DFT results

Calculations on cubic LiBr(110)/cubic SiGe(110), coincidence cell 2 with r2SCAN+rVV10 yield a work of separation of 0.712 J/m², a shortest distance across of 2.59 Å and an interface dipole of -0.987 eV.